DFT results

Formula, Case, Method, Remark, Initial-state Ga 1s binding energy relative to the average for gallium in the defect-free film [eV], "Initial-state contribution to the Ga 1s binding energy shift, referenced to the same atom with no defect present [eV]"
amorphous InGaZnO4, "Ga atom (neighbours O at 1.80, 1.83 and 1.84 Å; H at 1.66 Å; nearest metal Zn at 2.91 Å; 1.66 Å from the defect) at an O vacancy holding one H (charge +1; as H on metal; the missing O was bonded to 1 In, 1 Ga and 1 Zn; nearest metals Ga at 2.0 Å, Zn at 2.0 Å, In at 2.5 Å, Zn at 3.2 Å and In at 3.4 Å)", r2SCAN, "not checked against measurements; a learned potential made the glass; without the cell's charged background, about 0.2 eV higher per unit of positive charge; with the core hole its sign may differ", 0.10, 0.55